{"compound": "α-quartz SiO2", "space_group": "P3221", "system": "Ga on Si's site next to N on O's site, charge +1, spin 1/2, about C1 symmetry, nucleus: O with 2 Si at 1.58 to 1.61 Å, 3.55 Å from the atom with the most spin", "method": "r²SCAN on HSE06 geometries", "remark": "in a test radical the isotropic part was over 25% off the all-electron value", "isotropic ¹⁷O HFCC [MHz]": -2.03, "anisotropic ¹⁷O hyperfine coupling constant b (A∥ = a + 2b) [MHz]": -2.20}
{"compound": "HfO2 (hafnia)", "space_group": "No. 29", "system": "interstitial H atom neighboring an interstitial H atom, charge +1, spin 1/2, about C1 symmetry, nucleus: O with 1 H at 1.04 Å and 3 Hf at 2.11 to 2.32 Å, 1.04 Å from the atom with the most spin", "method": "r²SCAN on HSE06 geometries", "remark": "this charge is never the stable one; the electron may be partly the host's own; in a test radical the isotropic part was over 25% off the all-electron value", "isotropic ¹⁷O HFCC [MHz]": -111, "anisotropic ¹⁷O hyperfine coupling constant b (A∥ = a + 2b) [MHz]": -15.5}